Within r2SCAN+D3(BJ), Br substituting for Se (site 2 of 3) in Rb2Sb2SSe3 (space group P1) (1 in 12) is found to have a total spin moment per cell of 1 μ_B and a highest spin moment of any atom of 0.300 μ_B. Va_Ta[0] (next to 2 Al and 12 Ta) in Ta₈Al (space group I4/mmm, No. 139) (27-atom host supercell) was studied in DFT (r2SCAN), where its DOS within ~0.4 eV of EF equals 0.980 states/eV per atom. Within hybrid DFT (HSE06), U₄Si₂Ge₂O₁₅N (space group P1, No. 1) (remark: doubtful) is found to have a computed max. energy gap near EF of 1.266 eV. RbY₂TlS₄(112̄0) surface (space group P6̄m2, No. 187) (4.0-Å-thick slab) was studied in hybrid DFT (HSE06), where its computed lowest direct bandgap equals 3.737 eV. AgAlO₂(110) surface (space group I4̄2d, No. 122) (8.7-Å-thick slab) was studied in HISS, where its computed band gap Eg equals 3.30 eV. Experimentally, bulk AgAlO2 (β, cristobalite type) has a band gap of 2.95 eV. ScTiIr(010) surface (space group Pnma, No. 62) (8.6-Å-thick slab) was studied in hybrid DFT (HSE06), where its DOS within ~0.2 eV of EF equals 0.699 states/eV per atom. Within r2SCAN+D3(BJ), Ga substituting for Mo in wolframite-type MgMoO4 (space group P2/c) (1 in 4) (remark: doubtful: it includes the strain energy of another functional's geometry) is found to have a ΔE_sub of 7.37 eV. TiTaB₃(001) surface (space group Cmcm, No. 63) (9.2-Å-thick slab) was studied in HSE03, where its DOS within ~0.2 eV of EF equals 0.275 states/eV per atom. Within DFT (r2SCAN), Pᵢ[0] in BaPt₂P₂ (space group I4/mmm, No. 139) (25-atom cell, chemical potentials of the pure elements) is found to have an E_f of 1.66 eV. SrCuRhSb₂(100) surface (space group P4/nmm, No. 129) (6.8-Å-thick slab) was studied in DFT-PBEsol, where its E_surf equals 0.87 J/m². NaLi5Te2F2 (space group I4/mmm) was studied in hybrid DFT (HSE06), where its directionally averaged hole effective mass (harmonic mean) equals 0.354 m₀, its G_VRH equals 28.58 GPa, its Young's modulus (Voigt–Reuss–Hill average) equals 69.52 GPa, its max. Γ phonon freq. (computed cell) equals 440.5 1/cm, its Na₃TeF–Li₃TeF mixing energy (Pm3̄m endmembers as reference) equals 25.81 meV atom⁻¹ and its Poisson's ratio (Voigt–Reuss–Hill average) equals 0.216. Within DFT (r2SCAN), an isolated sheet of WO₂Cl₂ (space group Cc, No. 9) (1L) (remark: doubtful) is found to have a directionally averaged hole effective mass (harmonic mean) of 1.588 m₀. Within hybrid DFT (HSE06), TlAuI₆ (space group C2/m, No. 12) is found to have a volume of 47.7 Å3/atom. An isolated sheet of TaTi₂Sn₂Se₁₀ (space group C2/m, No. 12) (1L) was studied in r2SCAN+D3(BJ), where its energy of cleavage equals 0.36 J/m². Within DFT (r2SCAN), P_Se (site 2 of 6) in HfZrTaSe₆ (space group P3m1, No. 156) (1/24 substitution) (remark: doubtful: it includes the strain energy of another functional's geometry) is found to have a ΔE_sub of 1.98 eV. Within DFT (r2SCAN), a neutral C vacancy in Hf8C2N3 (space group C2/m) (26-atom cell, from the pure elements) is found to have an E_f of 1.88 eV. Lu_In in CuInTe₂ (space group I4̄2d, No. 122) (1/8 substitution) was studied in DFT (r2SCAN) (remark: doubtful: the k-mesh, or the interpolation on it, may be too coarse), where its lattice constant a equals 6.275 Å and its c equals 12.44 Å. CoNi₂Al₄(100) surface (space group C2/m, No. 12) (8.7-Å-thick slab) was studied in DFT-PBEsol, where its work function Φ equals 4.29 eV. La₂Ce₄CoSn₂ (space group Amm2, No. 38) was studied in AM05+SOC, where its DOS within ~0.4 eV of EF equals 3.155 states/eV per atom, its highest spin moment of any atom equals 0.487 μ_B and its magnitude of the largest atomic orbital magnetic moment equals 0.403 μ_B. Within PBEsol+D3, the (100) surface of Cd2HgS3 (space group Cmc21) (18.6 Å film) is found to have a valence band maximum below the vacuum level of 5.79 eV. Within DFT (r2SCAN), SrMgAl₄(101̄0) surface (space group P6/mmm, No. 191) (4.0-Å-thick slab) (remark: doubtful) is found to have a DOS within ~0.2 eV of EF of 0.375 states/eV per atom. Within DFT (LDA), NbNiSn (space group F-43m) is found to have a heat of formation of -0.17 eV per atom. Cr_Y in B1 YN (1/16 substitution) was studied in HISS, where its computed max. energy gap near EF equals 1.620 eV, its computed ε(lowest unoccupied) − ε(highest occupied) equals 1.620 eV, its total spin moment per cell equals 3 μ_B and its highest spin moment of any atom equals 2.835 μ_B. When undoped YN (Fm-3m) is measured, the band gap is 1.5 eV. Within DFT (r2SCAN), the (001) surface of Pd4Al (space group P213) (13.2 Å film) is found to have a DOS within ~0.2 eV of EF of 0.494 states/eV per atom.